Relaxed structures from a DFT study of these cases:
- a Ge dangling bond (backed by two Ge and one O) with B in place of the Ge near the interface of GeO2 on Ge(001)
- a Ge dangling bond (backed by two Ge and one O) near the interface of GeO2 on Ge(001)

They can include metastable forms and reference structures, such as a clean host or a free molecule. Learned potentials proposed many of the starting structures, and made any amorphous part.

A periodic cell (BGe123H5O63, charge -2), relaxed in r2SCAN:
192
Lattice="11.3532 0 0 0 11.3532 0 0.4811 -0.3806 28.5721" pbc="T T T"
O 5.048 4.9 0.147
H 4.405 9.345 0.105
O 5.793 0.599 0.572
O 3.209 2.901 0.787
O 8.641 8.271 0.778
H 11.144 5.456 0.974
Ge 7.213 1.393 1.329
Ge 2.06 7.469 1.279
Ge 9.819 9.507 1.341
Ge 2.045 1.726 1.476
Ge 4.309 4.087 1.54
Ge 3.894 9.205 1.529
Ge 10.209 4.393 1.554
Ge 7.519 7.179 1.696
Ge 0.238 8.422 2.68
Ge 3.1 11.237 2.721
Ge 8.632 11.224 2.663
Ge 0.22 2.791 2.768
Ge 2.96 5.679 2.774
Ge 5.934 2.827 2.854
Ge 5.785 8.405 2.877
Ge 8.786 5.638 3.049
Ge 10.104 1.304 4.1
Ge 4.516 1.304 4.2
Ge 1.58 4.237 4.229
Ge 1.563 9.931 4.152
Ge 7.228 9.901 4.207
Ge 7.292 4.21 4.331
Ge 4.439 6.952 4.287
Ge 10.256 7.089 4.304
Ge 0.139 -0.067 5.598
Ge 8.737 2.725 5.615
Ge 3.04 2.754 5.559
Ge 2.991 8.462 5.586
Ge 8.697 8.487 5.594
Ge 5.882 -0.059 5.69
Ge 0.23 5.62 5.725
Ge 5.837 5.579 5.729
Ge 1.585 1.361 6.995
Ge 7.289 7.055 7.041
Ge 4.422 9.855 7.043
Ge 7.318 1.352 7.085
Ge 4.416 4.135 7.089
Ge 10.123 4.17 7.065
Ge 1.645 7.054 7.101
Ge 10.092 9.88 7.062
Ge 2.979 -0.075 8.422
Ge 8.674 5.601 8.443
Ge 8.696 -0.075 8.508
Ge 0.19 2.748 8.468
Ge 5.858 2.739 8.482
Ge 3.021 5.587 8.498
Ge 0.16 8.438 8.464
Ge 5.845 8.435 8.466
Ge 4.405 1.319 9.865
Ge 10.134 1.336 9.916
Ge 1.59 4.166 9.914
Ge 7.259 4.198 9.879
Ge 4.449 7.008 9.907
Ge 10.091 7.004 9.88
Ge 1.585 9.861 9.87
Ge 7.251 9.858 9.91
Ge 5.776 -0.103 11.303
Ge 11.532 -0.118 11.323
Ge 3.013 2.721 11.318
Ge 8.699 2.796 11.271
Ge 5.821 5.557 11.329
Ge 11.494 5.578 11.3
Ge 8.66 8.411 11.307
Ge 3.016 8.455 11.281
Ge 7.203 1.398 12.608
Ge 1.629 1.273 12.749
Ge 1.583 7.025 12.656
Ge 7.227 6.997 12.726
Ge 10.115 9.805 12.736
Ge 4.391 4.156 12.782
Ge 10.1 4.165 12.763
Ge 4.381 9.851 12.793
Ge 8.603 -0.037 13.946
Ge 0.237 2.72 14.116
Ge 2.9 5.592 14.121
Ge 8.679 5.639 14.146
Ge 5.837 2.715 14.17
Ge 11.558 8.346 14.166
Ge 5.771 8.38 14.153
Ge 2.965 -0.139 14.286
Ge 10.098 1.248 15.395
Ge 7.281 9.855 15.373
Ge 7.251 4.215 15.553
Ge 1.464 4.272 15.621
Ge 10.24 6.859 15.631
Ge 4.253 7.016 15.595
Ge 4.46 1.283 15.656
Ge 1.54 9.735 15.756
B 11.02 5.05 16.428
Ge 9.158 8.874 16.581
Ge 8.967 2.935 16.74
Ge 10.873 10.728 16.758
Ge 3.247 3.077 16.899
Ge 5.596 5.459 16.876
Ge 5.914 11.096 16.934
O 10.235 4.237 17.11
Ge 2.856 8.242 17.272
O 4.467 4.237 17.523
H 6.777 0.561 17.901
O 6.328 6.424 18.196
O 8.418 8.769 18.215
O 8.586 2.262 18.327
O 10.789 0.072 18.422
O 2.568 2.391 18.399
Ge 4.568 9.648 18.391
O 2.011 7.121 18.49
O 3.811 11.009 19.267
O 10.598 7.218 19.352
O 6.702 3.906 19.537
O 1.072 9.454 19.473
Ge 0.903 7.725 19.709
Ge 9.195 8.247 19.679
O 5.447 8.732 19.662
Ge 8.225 3.063 19.822
Ge 6.3 7.213 19.757
Ge 11.147 10.578 19.896
Ge 2.605 2.957 20.038
O 9.587 4.074 20.217
O 3.793 4.21 20.282
O 1.077 3.729 20.365
O 7.902 7.408 20.477
O 9.805 9.645 20.559
Ge 5.462 4.405 20.699
Ge 3.925 0.207 20.902
O 0.434 0.37 21.015
O 5.598 6.124 20.958
O 2.918 1.615 21.109
O 8 1.893 21.095
O 5.583 0.633 21.29
Ge 10.956 3.828 21.28
O 1.219 7.426 21.412
O 3.451 10.242 21.935
Ge 6.535 1.874 22.057
O 5.832 3.479 22.139
O 10.928 5.247 22.253
O 10.678 2.525 22.39
Ge 11.35 0.934 22.602
O 5.675 8.435 22.575
Ge 0.435 6.648 22.779
O 10.136 -0.127 23.217
Ge 4.407 9.508 23.191
O 3.364 2.925 23.637
O 10.46 7.516 23.576
O 1.362 0.943 23.689
O 6.972 1.514 23.691
O 7.705 6.438 23.669
Ge 6.119 7.193 23.759
O 4.689 6.144 23.938
O 1.73 6.225 23.876
H 3.908 3.586 24.08
O 3.221 8.618 24.112
O 5.023 10.835 24.15
Ge 3.201 6.924 24.547
Ge 6.568 0.106 24.636
Ge 2.078 2.253 24.603
Ge 9.234 6.723 24.585
O 7.934 10.367 24.581
O 0.846 3.471 24.802
Ge 9.542 -0.283 24.861
O 9.971 5.226 25.105
O 6.035 8.24 25.174
H 9.521 1.017 25.639
O 10.444 9.791 25.603
Ge 11.191 4.296 25.957
O 8.743 7.651 25.995
O 2.789 1.601 26.057
O 6.441 0.703 26.274
O 3.119 6.664 26.266
O 1.681 10.297 26.435
Ge 7.11 8.04 26.527
O 10.356 3.006 26.806
O 0.52 7.757 26.785
Ge 11.562 9.465 26.879
Ge 2.666 0.209 27.102
O 0.857 5.104 27.123
O 6.427 6.648 27.309
Ge 1.743 6.623 27.404
O 4.212 10.796 27.406
O 6.952 9.508 27.463
Ge 5.95 10.968 27.55
O 8.143 4.401 27.679
Ge 9.363 3.255 28.248
O 10.907 9.917 28.436
O 8.591 1.685 28.52
Ge 6.997 5.474 28.491
O 1.833 0.686 28.554

A periodic cell (BGe123H5O63, charge -1, net moment 1 μB), relaxed in r2SCAN:
192
Lattice="11.3532 0 0 0 11.3532 0 0.4811 -0.3806 28.5721" pbc="T T T"
O 4.981 4.864 0.145
H 4.352 9.324 0.092
O 5.76 0.575 0.564
O 3.154 2.84 0.836
O 8.579 8.228 0.798
H 11.12 5.417 0.994
Ge 7.181 1.357 1.323
Ge 2.023 7.433 1.272
Ge 9.768 9.463 1.338
Ge 1.982 1.655 1.488
Ge 4.263 4.044 1.547
Ge 10.167 4.356 1.545
Ge 3.852 9.17 1.515
Ge 7.451 7.124 1.689
Ge 0.202 8.388 2.677
Ge 3.073 11.188 2.735
Ge 8.595 11.191 2.661
Ge 0.176 2.758 2.776
Ge 5.906 2.793 2.849
Ge 2.922 5.648 2.776
Ge 5.735 8.375 2.875
Ge 8.744 5.603 3.045
Ge 10.063 1.266 4.106
Ge 4.486 1.269 4.194
Ge 1.543 4.203 4.226
Ge 1.525 9.887 4.164
Ge 7.188 9.866 4.199
Ge 7.257 4.174 4.333
Ge 4.396 6.918 4.293
Ge 10.215 7.053 4.293
Ge 3.022 2.74 5.559
Ge 8.711 2.701 5.618
Ge 2.963 8.435 5.597
Ge 8.679 8.47 5.593
Ge 0.116 11.267 5.605
Ge 0.198 5.595 5.718
Ge 5.815 5.558 5.729
Ge 5.859 11.27 5.687
Ge 1.569 1.344 6.993
Ge 7.271 7.037 7.036
Ge 4.4 9.835 7.042
Ge 7.291 1.328 7.084
Ge 4.395 4.117 7.091
Ge 10.098 4.149 7.064
Ge 1.61 7.023 7.1
Ge 10.07 9.859 7.065
Ge 2.978 -0.074 8.423
Ge 8.668 5.601 8.443
Ge 8.688 -0.079 8.512
Ge 0.187 2.745 8.466
Ge 5.854 2.736 8.485
Ge 3.016 5.587 8.504
Ge 0.154 8.436 8.473
Ge 5.844 8.432 8.464
Ge 4.404 1.317 9.868
Ge 10.13 1.336 9.912
Ge 1.585 4.161 9.915
Ge 7.257 4.198 9.876
Ge 4.448 7.01 9.906
Ge 10.083 7.001 9.884
Ge 1.588 9.862 9.869
Ge 7.244 9.856 9.911
Ge 0.195 -0.1 11.319
Ge 5.788 -0.089 11.309
Ge 3.03 2.738 11.323
Ge 8.713 2.812 11.269
Ge 5.835 5.574 11.329
Ge 11.504 5.59 11.302
Ge 8.673 8.43 11.312
Ge 3.032 8.471 11.283
Ge 7.219 1.416 12.606
Ge 1.598 7.037 12.651
Ge 7.236 7.013 12.726
Ge 10.131 9.829 12.731
Ge 1.638 1.289 12.75
Ge 4.41 4.174 12.782
Ge 10.11 4.179 12.763
Ge 4.391 9.865 12.796
Ge 8.635 0 13.944
Ge 0.264 2.75 14.122
Ge 2.931 5.622 14.121
Ge 8.701 5.67 14.146
Ge 5.87 2.748 14.171
Ge 5.805 8.414 14.164
Ge 11.585 8.381 14.154
Ge 2.998 -0.095 14.298
Ge 10.123 1.283 15.399
Ge 7.321 9.89 15.377
Ge 7.278 4.249 15.556
Ge 1.505 4.295 15.623
Ge 10.257 6.904 15.622
Ge 4.286 7.043 15.594
Ge 4.495 1.322 15.668
Ge 1.562 9.772 15.742
B 11.069 5.106 16.436
Ge 9.195 8.916 16.588
Ge 8.999 2.978 16.74
Ge 10.906 10.769 16.762
Ge 5.962 -0.212 16.945
Ge 3.289 3.117 16.918
Ge 5.633 5.498 16.885
O 10.269 4.287 17.088
Ge 2.913 8.312 17.266
O 4.502 4.282 17.535
H 6.824 0.602 17.915
O 6.363 6.471 18.193
O 8.444 8.806 18.211
O 8.606 2.297 18.316
O 10.832 0.104 18.424
O 2.606 2.42 18.403
O 2.036 7.175 18.43
Ge 4.619 9.693 18.41
O 10.631 7.253 19.295
O 3.853 11.05 19.272
O 6.727 3.938 19.535
O 1.116 9.48 19.46
Ge 0.933 7.751 19.678
Ge 9.23 8.271 19.669
O 5.49 8.765 19.67
Ge 8.244 3.086 19.822
Ge 6.336 7.24 19.766
Ge 11.19 10.6 19.896
Ge 2.632 2.982 20.048
O 9.619 4.083 20.202
O 3.817 4.239 20.285
O 1.099 3.747 20.36
O 7.945 7.427 20.471
O 9.851 9.659 20.551
Ge 5.488 4.428 20.704
Ge 3.949 0.231 20.918
O 0.472 0.384 21.02
O 5.628 6.149 20.957
O 2.943 1.641 21.118
O 8.016 1.913 21.09
O 5.606 0.651 21.302
Ge 10.977 3.833 21.278
O 1.226 7.419 21.377
O 3.465 10.252 21.925
Ge 6.559 1.894 22.066
O 5.855 3.5 22.141
O 10.934 5.253 22.248
O 10.698 2.528 22.385
Ge 11.369 0.938 22.608
O 5.678 8.44 22.572
Ge 0.436 6.659 22.761
O 10.156 -0.131 23.211
Ge 4.412 9.515 23.188
O 10.458 7.519 23.566
O 1.38 0.942 23.695
O 6.988 1.529 23.7
O 3.387 2.915 23.683
O 7.705 6.44 23.66
Ge 6.118 7.194 23.754
O 4.684 6.149 23.935
O 1.731 6.242 23.858
H 3.911 3.59 24.129
O 3.224 8.629 24.111
O 5.028 10.847 24.141
Ge 3.198 6.934 24.542
Ge 6.575 0.11 24.628
Ge 2.081 2.248 24.625
Ge 9.233 6.722 24.578
O 7.936 10.367 24.562
Ge 9.546 -0.293 24.85
O 0.844 3.464 24.807
O 9.969 5.224 25.1
O 6.031 8.237 25.172
H 9.533 1.003 25.634
O 10.426 9.768 25.599
Ge 11.176 4.283 25.955
O 8.731 7.628 26.001
O 2.751 1.583 26.094
O 6.443 0.682 26.276
O 3.096 6.664 26.261
O 1.662 10.248 26.443
Ge 7.096 8.014 26.529
O 10.327 2.994 26.795
O 0.481 7.723 26.805
Ge 11.53 9.435 26.882
Ge 2.643 0.167 27.102
O 0.843 5.077 27.135
O 6.396 6.617 27.296
Ge 1.722 6.6 27.395
O 4.197 10.765 27.39
O 6.927 9.473 27.478
Ge 5.934 10.942 27.537
O 8.083 4.347 27.677
Ge 9.327 3.224 28.233
O 10.856 9.875 28.438
O 8.58 1.646 28.529
Ge 6.937 5.428 28.474
O 1.799 0.612 28.562

A periodic cell (BGe123H5O63, charge +1, net moment 1 μB), relaxed in r2SCAN:
192
Lattice="11.3532 0 0 0 11.3532 0 0.4811 -0.3806 28.5721" pbc="T T T"
O 4.979 4.872 0.121
H 4.333 9.317 0.055
O 5.781 0.585 0.568
O 3.15 2.846 0.834
O 8.57 8.248 0.793
H 11.135 5.444 1.007
Ge 7.197 1.375 1.306
Ge 2.022 7.443 1.278
Ge 9.756 9.49 1.31
Ge 1.963 1.664 1.451
Ge 4.268 4.05 1.517
Ge 10.169 4.379 1.522
Ge 3.851 9.185 1.481
Ge 7.441 7.128 1.649
Ge 0.19 8.408 2.66
Ge 3.048 11.192 2.717
Ge 8.593 11.206 2.657
Ge 0.166 2.773 2.758
Ge 5.908 2.802 2.832
Ge 2.93 5.656 2.761
Ge 5.725 8.375 2.856
Ge 8.734 5.614 3.024
Ge 10.06 1.283 4.089
Ge 4.483 1.274 4.16
Ge 1.537 4.216 4.198
Ge 1.513 9.895 4.151
Ge 7.176 9.877 4.172
Ge 7.252 4.187 4.313
Ge 4.39 6.929 4.279
Ge 10.206 7.063 4.265
Ge 3.011 2.744 5.543
Ge 8.701 2.71 5.612
Ge 2.952 8.442 5.592
Ge 8.668 8.475 5.579
Ge 0.104 11.274 5.597
Ge 0.188 5.605 5.701
Ge 5.806 5.565 5.718
Ge 5.845 11.273 5.673
Ge 1.56 1.351 6.974
Ge 10.091 4.158 7.045
Ge 7.263 7.044 7.018
Ge 4.389 9.841 7.026
Ge 10.057 9.867 7.046
Ge 7.276 1.332 7.063
Ge 4.386 4.124 7.069
Ge 1.596 7.028 7.082
Ge 2.966 -0.069 8.418
Ge 8.656 5.604 8.437
Ge 8.669 -0.079 8.505
Ge 0.173 2.748 8.459
Ge 5.837 2.736 8.479
Ge 2.999 5.583 8.496
Ge 5.833 8.438 8.457
Ge 11.488 8.438 8.467
Ge 4.387 1.321 9.859
Ge 10.113 1.337 9.894
Ge 1.57 4.159 9.904
Ge 7.241 4.2 9.862
Ge 4.435 7.011 9.886
Ge 10.065 7.006 9.873
Ge 1.571 9.866 9.852
Ge 7.229 9.858 9.901
Ge 5.768 -0.09 11.309
Ge 11.529 -0.099 11.317
Ge 3.01 2.737 11.328
Ge 8.686 2.804 11.265
Ge 5.82 5.576 11.326
Ge 11.483 5.586 11.299
Ge 8.655 8.431 11.315
Ge 3.008 8.462 11.275
Ge 7.198 1.41 12.604
Ge 1.579 7.032 12.64
Ge 1.621 1.282 12.743
Ge 10.087 4.173 12.749
Ge 7.215 7.017 12.72
Ge 10.116 9.828 12.724
Ge 4.396 4.173 12.774
Ge 4.37 9.86 12.78
Ge 8.615 -0.007 13.953
Ge 0.239 2.744 14.123
Ge 2.915 5.621 14.125
Ge 8.677 5.661 14.144
Ge 5.849 2.744 14.181
Ge 5.78 8.407 14.17
Ge 11.572 8.377 14.153
Ge 2.973 -0.107 14.301
Ge 10.103 1.279 15.4
Ge 7.293 9.887 15.379
Ge 7.256 4.249 15.557
Ge 1.489 4.286 15.611
Ge 10.233 6.906 15.605
Ge 4.26 7.046 15.598
Ge 4.474 1.31 15.664
Ge 1.545 9.762 15.744
B 11.047 5.104 16.428
Ge 9.169 8.91 16.594
Ge 8.976 2.973 16.751
Ge 10.886 10.762 16.763
Ge 3.259 3.1 16.926
Ge 5.61 5.498 16.896
Ge 5.942 -0.214 16.956
O 10.248 4.285 17.07
Ge 2.9 8.316 17.29
O 4.483 4.263 17.504
H 6.818 0.622 17.894
O 6.313 6.488 18.193
O 8.432 8.784 18.21
O 8.595 2.304 18.324
O 10.818 0.087 18.417
O 2.57 2.421 18.405
O 2.021 7.174 18.428
Ge 4.608 9.698 18.436
O 10.626 7.247 19.294
O 3.851 11.064 19.277
O 6.741 3.965 19.541
O 1.106 9.475 19.458
Ge 0.923 7.746 19.691
Ge 9.223 8.258 19.675
O 5.486 8.772 19.682
Ge 8.252 3.104 19.837
Ge 6.319 7.238 19.782
Ge 11.18 10.595 19.9
Ge 2.625 2.985 20.056
O 9.637 4.091 20.195
O 3.836 4.221 20.253
O 1.109 3.777 20.374
O 7.935 7.411 20.469
O 9.837 9.654 20.546
Ge 5.492 4.427 20.714
Ge 3.949 0.244 20.928
O 0.454 0.395 21.008
O 5.607 6.151 20.968
O 2.922 1.638 21.118
O 8.024 1.925 21.095
O 5.607 0.673 21.294
Ge 10.984 3.847 21.29
O 1.23 7.414 21.384
O 3.476 10.256 21.925
Ge 6.568 1.901 22.072
O 5.862 3.506 22.152
O 10.938 5.258 22.274
O 10.704 2.542 22.393
Ge 11.357 0.943 22.602
O 5.682 8.435 22.574
Ge 0.438 6.67 22.777
O 10.142 -0.128 23.196
Ge 4.426 9.524 23.189
O 10.456 7.534 23.569
O 1.355 0.945 23.706
O 7.016 1.525 23.698
O 3.402 2.889 23.656
O 7.708 6.441 23.691
Ge 6.122 7.2 23.767
O 1.723 6.277 23.901
O 4.683 6.163 23.97
H 3.92 3.581 24.085
O 3.233 8.654 24.121
O 5.045 10.856 24.14
Ge 6.594 0.112 24.628
Ge 2.093 2.249 24.608
Ge 9.242 6.739 24.592
Ge 3.202 6.965 24.559
O 7.951 10.363 24.595
Ge 9.567 -0.296 24.844
O 0.901 3.508 24.822
O 10.01 5.266 25.148
O 6.037 8.266 25.171
H 9.571 0.993 25.641
O 10.477 9.766 25.57
Ge 11.226 4.313 25.966
O 8.742 7.653 26.016
O 2.764 1.57 26.073
O 6.454 0.693 26.275
O 3.102 6.737 26.294
Ge 7.103 8.037 26.521
O 1.704 10.196 26.482
O 10.376 3.017 26.801
O 11.802 7.73 26.935
Ge 11.532 9.451 26.894
Ge 2.653 0.165 27.086
O 0.894 5.09 27.173
O 6.396 6.629 27.273
Ge 1.739 6.627 27.414
O 4.207 10.793 27.44
O 6.913 9.472 27.506
Ge 5.947 10.958 27.533
O 8.087 4.344 27.658
Ge 9.343 3.236 28.208
Ge 6.936 5.431 28.431
O 10.814 9.933 28.424
O 1.783 0.629 28.534
O 8.611 1.656 28.525

A periodic cell (BGe123H5O63, charge +2), relaxed in r2SCAN:
192
Lattice="11.3532 0 0 0 11.3532 0 0.4811 -0.3806 28.5721" pbc="T T T"
H 4.341 9.311 0.043
O 4.98 4.872 0.117
O 5.784 0.578 0.567
O 3.149 2.847 0.837
O 8.57 8.25 0.793
H 11.141 5.446 1.002
Ge 7.197 1.376 1.291
Ge 2.02 7.438 1.259
Ge 9.757 9.492 1.297
Ge 1.96 1.663 1.44
Ge 4.27 4.051 1.508
Ge 10.168 4.38 1.503
Ge 3.852 9.181 1.466
Ge 7.44 7.124 1.634
Ge 0.195 8.405 2.654
Ge 3.051 11.188 2.707
Ge 8.596 11.21 2.654
Ge 0.162 2.776 2.75
Ge 5.91 2.799 2.83
Ge 2.927 5.661 2.759
Ge 5.725 8.375 2.847
Ge 8.735 5.611 3.014
Ge 4.483 1.271 4.146
Ge 10.062 1.284 4.081
Ge 1.514 9.894 4.14
Ge 1.536 4.215 4.185
Ge 7.177 9.877 4.157
Ge 7.254 4.187 4.304
Ge 4.393 6.929 4.27
Ge 10.205 7.061 4.25
Ge 3.011 2.743 5.541
Ge 8.703 2.709 5.611
Ge 2.951 8.441 5.59
Ge 8.667 8.472 5.576
Ge 0.106 11.273 5.593
Ge 0.189 5.607 5.698
Ge 5.807 5.565 5.716
Ge 5.845 11.27 5.67
Ge 1.56 1.349 6.967
Ge 10.094 4.158 7.037
Ge 7.264 7.042 7.011
Ge 4.39 9.84 7.019
Ge 10.057 9.867 7.037
Ge 7.275 1.33 7.054
Ge 4.387 4.123 7.062
Ge 1.597 7.027 7.076
Ge 2.966 -0.07 8.421
Ge 8.658 5.604 8.44
Ge 8.67 -0.082 8.507
Ge 0.175 2.745 8.461
Ge 5.836 2.735 8.481
Ge 2.999 5.58 8.498
Ge 5.833 8.436 8.459
Ge 11.487 8.439 8.469
Ge 1.572 9.866 9.849
Ge 4.388 1.319 9.857
Ge 10.112 1.335 9.89
Ge 1.57 4.157 9.902
Ge 7.241 4.199 9.858
Ge 4.433 7.012 9.883
Ge 10.067 7.008 9.871
Ge 7.228 9.857 9.897
Ge 5.77 -0.09 11.317
Ge 11.528 -0.099 11.325
Ge 3.01 2.735 11.337
Ge 8.684 2.801 11.271
Ge 5.821 5.577 11.332
Ge 11.485 5.586 11.306
Ge 8.657 8.431 11.322
Ge 3.008 8.462 11.283
Ge 7.2 1.406 12.609
Ge 1.58 7.032 12.643
Ge 1.623 1.277 12.747
Ge 10.086 4.172 12.747
Ge 7.212 7.022 12.72
Ge 10.119 9.825 12.727
Ge 4.399 4.172 12.775
Ge 4.37 9.862 12.782
Ge 8.617 -0.01 13.968
Ge 0.239 2.746 14.133
Ge 2.919 5.622 14.137
Ge 5.851 2.743 14.193
Ge 8.676 5.662 14.151
Ge 5.778 8.408 14.183
Ge 11.576 8.376 14.164
Ge 2.974 -0.108 14.316
Ge 10.106 1.281 15.406
Ge 7.289 9.887 15.389
Ge 1.49 4.287 15.614
Ge 7.254 4.254 15.56
Ge 10.228 6.909 15.607
Ge 4.256 7.053 15.606
Ge 4.478 1.307 15.672
Ge 1.546 9.761 15.753
B 11.043 5.104 16.438
Ge 9.168 8.912 16.609
Ge 8.971 2.973 16.764
Ge 10.886 10.767 16.779
Ge 3.258 3.099 16.94
Ge 5.612 5.506 16.912
Ge 5.942 -0.215 16.974
O 10.248 4.284 17.074
Ge 2.898 8.316 17.31
O 4.484 4.266 17.499
H 6.822 0.625 17.902
O 6.301 6.502 18.203
O 8.431 8.775 18.219
O 8.583 2.305 18.329
O 10.821 0.089 18.427
O 2.566 2.425 18.412
O 2.017 7.165 18.427
Ge 4.605 9.702 18.458
O 10.623 7.238 19.293
O 3.849 11.074 19.282
O 1.101 9.465 19.443
O 6.749 3.981 19.548
Ge 0.92 7.738 19.696
Ge 9.225 8.251 19.686
O 5.489 8.779 19.695
Ge 8.253 3.11 19.848
Ge 6.317 7.243 19.801
Ge 11.186 10.588 19.909
Ge 2.627 2.993 20.066
O 9.649 4.087 20.184
O 3.847 4.222 20.241
O 1.117 3.794 20.376
O 7.936 7.407 20.479
O 9.842 9.648 20.551
Ge 5.496 4.431 20.724
Ge 3.947 0.253 20.938
O 0.47 0.382 21.015
O 5.602 6.154 20.98
O 2.918 1.645 21.126
O 8.025 1.929 21.101
O 5.607 0.681 21.292
Ge 10.989 3.849 21.291
O 1.228 7.415 21.387
O 3.475 10.258 21.924
Ge 6.568 1.904 22.078
O 5.864 3.51 22.159
O 10.931 5.26 22.275
O 10.711 2.538 22.386
Ge 11.362 0.939 22.604
O 5.679 8.437 22.57
Ge 0.433 6.67 22.781
O 10.14 -0.128 23.192
Ge 4.425 9.525 23.189
O 10.451 7.537 23.568
O 1.357 0.941 23.711
O 7.018 1.526 23.702
O 3.41 2.884 23.656
O 7.704 6.441 23.688
Ge 6.118 7.2 23.762
O 1.716 6.278 23.906
O 4.68 6.163 23.967
H 3.927 3.577 24.085
O 3.23 8.655 24.118
O 5.043 10.858 24.139
Ge 6.592 0.112 24.627
Ge 2.097 2.248 24.604
Ge 9.238 6.74 24.588
Ge 3.201 6.966 24.553
O 7.949 10.361 24.598
Ge 9.565 -0.296 24.839
O 0.907 3.51 24.813
O 10.008 5.268 25.146
O 6.031 8.268 25.165
H 9.573 0.991 25.638
O 10.477 9.764 25.563
Ge 11.228 4.312 25.953
O 8.739 7.65 26.016
O 2.762 1.571 26.074
O 6.449 0.694 26.275
O 3.1 6.744 26.291
Ge 7.099 8.04 26.512
O 1.709 10.185 26.485
O 10.379 3.014 26.789
O 11.79 7.729 26.95
Ge 11.53 9.452 26.886
Ge 2.652 0.162 27.078
O 0.891 5.086 27.168
O 6.387 6.634 27.269
Ge 1.732 6.624 27.398
O 6.908 9.469 27.507
O 4.203 10.796 27.457
Ge 5.943 10.956 27.528
O 8.084 4.343 27.645
Ge 9.343 3.236 28.188
Ge 6.935 5.432 28.412
O 10.811 9.939 28.418
O 1.779 0.628 28.528
O 8.612 1.657 28.517
